DFT results

BiZnZr (I4/mmm) | DFT (PBEsol) (remark: without LO-TO splitting) | maximum zone-center phonon frequency (no LO-TO splitting): 234 1/cm
Al2As2GaSb (Imm2), +2.4% (010) biaxial strain | DFT (PBEsol) (remark: without LO-TO splitting) | maximum zone-center phonon frequency (no LO-TO splitting): 335 1/cm
niobium hemicarbide (P-3m1), uniaxially strained by -3.6% along [0001] | optB88-vdW (remark: without LO-TO splitting) | maximum zone-center phonon frequency (no LO-TO splitting): 612 1/cm
ZrZnGa2 (P4/mmm) | PET-OMat-S (machine-learned potential) (remark: without LO-TO splitting) | maximum zone-center phonon frequency (no LO-TO splitting): 231 1/cm
Ca2Rh3In (R-3m) | PET-OMat-S (machine-learned potential) (remark: without LO-TO splitting) | maximum zone-center phonon frequency (no LO-TO splitting): 250 1/cm
CaCo2O6 (P-31m), +0.75% uniaxial strain along [11-20] | DFT (r2SCAN) (remark: doubtful: the cells may differ in a second way, such as a distortion that only some of them made, so their differences needn't come from the stated change; without LO-TO splitting) | maximum zone-center phonon frequency (no LO-TO splitting): 685 1/cm
LiNaNb2Se6 (Pmm2) | DFT (r2SCAN) (remark: without LO-TO splitting) | maximum zone-center phonon frequency (no LO-TO splitting): 364 1/cm
Cu2SnTe3 (Imm2), at p = 1.5 GPa | DFT (PBEsol) (remark: without LO-TO splitting) | maximum zone-center phonon frequency (no LO-TO splitting): 196 1/cm
CF2Sc2 (R-3m), +2.25% (0001) biaxial strain, out-of-plane dimension fixed | rVV10 (remark: without LO-TO splitting) | maximum zone-center phonon frequency (no LO-TO splitting): 622 1/cm
CCu3In (Pm-3m) | DFT (PBEsol) (remark: without LO-TO splitting) | maximum zone-center phonon frequency (no LO-TO splitting): 555 1/cm
Cd3LaLuSc (I4/mmm), in the LaLuScAg3 lattice | DFT (r2SCAN) (remark: without LO-TO splitting) | maximum zone-center phonon frequency (no LO-TO splitting): 205 1/cm
BLaNRh (P4/nmm) | MACE-MPA-0 (machine-learned potential) (remark: without LO-TO splitting) | maximum zone-center phonon frequency (no LO-TO splitting): 904 1/cm